Crystal	Symmetry	Case	Theory	Remark	Result
HfF4(100) slab	-	reaction Hf* + 4 F* + 2 SiCl4(g) → Hf vacancy + HfF2Cl2(g) + 2 SiFCl3(g) at a top Hf atom (originally bonded to 6 F), A = 1.52 nm² per surface cell	rev-vdW-DF2//r²SCAN+rVV10	r2SCAN+rVV10 missed its lab check on which materials etch	overall reaction energy per removed atom 2.15 eV
OH-terminated amorphous HfO2 (6.7 OH nm⁻²)	-	reaction O-H* + Ru(cymene)(chd) → O-Ru(cymene)(chd·H)* (Ru(cymene)(chd) = (1,3-cyclohexadiene)(p-cymene)ruthenium), slab cell with a surface area of 1.19 nm²	HSE06-D3(BJ)//r²SCAN+rVV10	not checked against measurements; one patch of a glass that a learned potential made	E(adsorbed products) − E(separated reactants) -1.07 eV
reaction Mo(CH3C(CH2)(CH3)N)* → Mo* + CH3C(CH2)(CH3)N* on Si-terminated tetragonal MoSi2(112)	-	-	harmonic transition-state theory on rev-vdW-DF2	this method missed its lab check on barriers; no saddle, and the path may rise further	log10(kf/s⁻¹) at 200 °C 2.9; log10(kf/s⁻¹) at 300 °C 4.5; log10(kf/s⁻¹) at 400 °C 5.7
BN (boron nitride)	#216	Ta_B center, RTA at 300 K, 1×10^20 uncharged defects per cm³, each with 2 unpaired electrons	HSE06 (partly with r²SCAN force constants) + T-matrix and Boltzmann transport	the same calculation in r2SCAN missed its lab check; leaves out scattering by the defect's spin or reorientation; the force constants are rough	phonon frequency at 50% thermal conductivity accumulation 12 THz; phonon mean free path at 50% cumulative thermal conductivity 89 nm
α-phase Al2O3(0001) surface after hydroxylation, with an areal density of bridging OH of 15.3 nm⁻²	-	reaction OH* + MeSO3H → O3SMe* + H2O (surface group's replacement), lateral cell area of 1.37 nm²	rev-vdW-DF2//r²SCAN+rVV10	not checked against measurements	pre-reaction adsorption energy, negative when bound -0.92 eV; energy of reaction between isolated reactants and isolated products -0.62 eV
low-density a-InGaZnO4 model with ρ = 5.53 g·cm⁻³	-	Zn atom (bonded to 4 O at 1.91 to 2.03 Å), pristine structure from quench run 3	DFT-r2SCAN	such values missed their lab check; a learned potential made the glass	⁶⁷Zn quadrupolar coupling constant C_Q -22.9 MHz; EFG tensor asymmetry 0.51
Si(100) 2×1 with both atoms of every dimer bearing one H	-	etch step (*Si)2SiCl2 + Cl(g) → (*Si)SiCl3 + *Si• (Cl• breaking the Si-Si back bond; once the site has reacted with 1 HCl), A = 1.18 nm² per surface cell	HSE06-D3(BJ)//r²SCAN+rVV10	not checked against measurements; the path was followed in a higher electronic state; without the halogen atom's spin-orbit coupling	ΔE_rxn (separated reactants → product) -1.87 eV
amorphous In-Ga-Zn-O (In:Ga:Zn = 4:2:3)	-	Zn atom (bonded to 4 O; 3.62 Å from the defect) at an O vacancy (charge 0; the missing O was bonded to 3 In and 1 Zn; nearest metals In at 1.8 Å, Zn at 1.8 Å, In at 2.5 Å, In at 3.1 Å and Zn at 3.6 Å)	LAK on r²SCAN geometries	such values missed their lab check; a learned potential made the glass	⁶⁷Zn quadrupolar coupling constant C_Q -22.6 MHz
surface reaction CH3C(CH2)CH2(a) → CH3C(CH)CH2(a) + H(a) on the N termination of ε-TaN(10-11)	-	-	RPBE//rev-vdW-DF2	not checked against measurements	reaction energy for separately adsorbed reactants and products -0.60 eV
short-circuited NiAl/KNbO3/NiAl (001) heterostructure with Ni-terminated NiAl and with KNbO3 in the tetragonal P4mm phase	-	ferroelectric thickness 17 cation layers, KO terminal planes, CsCl-structure NiAl contacts strained to match the film, ideally abrupt interfaces, one domain, first layer next to the electrode that P points away from	r²SCAN+rVV10	not checked against measurements	layer-resolved density of states at EF for cation layer 1 0.012 per eV per cation; layer-resolved density of states at EF for cation layer 2 0.018 per eV per cation; layer-resolved density of states at EF for cation layer 3 0.00061 per eV per cation; layer-resolved density of states at EF for cation layer 4 0.0015 per eV per cation; layer-resolved density of states at EF for cation layer 5 1.9e-05 per eV per cation; layer-resolved density of states at EF for cation layer 6 0.00016 per eV per cation
polar orthorhombic Hf0.5Zr0.5O2 with Ge substituting for 6.25% of the cations	-	cell and ions relaxed to zero stress, single Hf15Zr15Ge2O64 SQS cell, single-domain state, 1 along the long axis, 3 along P measured from the fluorite phase	DFT-r2SCAN	not checked against measurements	C44 82 GPa; C55 56 GPa; C66 101 GPa
gas-phase ion-pair formation e⁻ + Cu(acac)(NH3) → Cu(acac)⁻ + NH3⁺ + e⁻	-	acac: acetylacetonato	r²SCAN-D4//ωB97X-D3(BJ)	not checked against measurements	thermodynamic energy threshold E_thr at 0 K 10.74 eV
wurtzite-type Ga0.75Sc0.25N with aluminum substituted on 16.7% of the cation sites	-	unstressed single-domain crystal, disorder represented by a single Ga28Sc12Al8N48 quasirandom cell	DFT-HSE06	not checked against measurements	C11 313 GPa; C12 141 GPa; C13 120 GPa; C33 268 GPa; C44 89 GPa
hydroxylated monoclinic ZrO2(-111), with 4.5 bridging OH per nm²	-	surface Zr atom (bonded to 6 O and H; 1.3 Å below the adsorbate-free surface's top heavy atom) beside reacted B2H6 (rearranged), coverage 0.75 per nm²	r²SCAN ΔSCF on r²SCAN+rVV10 geometries	its lab check passed, but had no case like this; its calibration, in a metal, may not carry over; other products may be lower; less sure for a transition metal in a compound	BE(Zr 3d5/2) relative to E_vac of the surface prior to adsorption (single-line experimental calibration) 186.51 eV
bare Cu(111)	-	reaction [C4H9S]* + Hf(MeCp)2Me(OMe) → Me* + [C4H9S]Hf(MeCp)2(OMe)* (Hf(MeCp)2Me(OMe) = methoxo(methyl)bis(methylcyclopentadienyl)hafnium) at a full inhibitor layer of butanethiol (bound by BuSH → C4H9S* + ½ H2; 6.1 per nm²), 1.48 nm² cell	optB88-vdW//r²SCAN+rVV10	not checked against measurements; a higher saddle may lie on the way; an inhibitor lifts off the surface, over an unknown barrier; includes a rearrangement of the surface; the top may be a constrained point on the way into the layer	apparent activation energy relative to the separated reactants 1.38 eV
amorphous SiO2 surface with a Si-CH3 density of 4.1 nm⁻²	-	MoCl5 adsorbed, slab cell with a surface area of 1.45 nm²	transition-state theory on HSE06-D3(BJ)//r²SCAN+rVV10	not checked against measurements; one patch of a glass that a learned potential made; the slab may have a lower form	activation energy of non-dissociative desorption at 250 °C (Arrhenius) 0.63 eV; log10 of the first-order rate constant for molecular desorption in s⁻¹ at 150 °C 9.2; log10 of the first-order rate constant for molecular desorption in s⁻¹ at 250 °C 10.6; log10 of the first-order rate constant for molecular desorption in s⁻¹ at 350 °C 11.6; log10 of the first-order rate constant for molecular desorption in s⁻¹ at 450 °C 12.3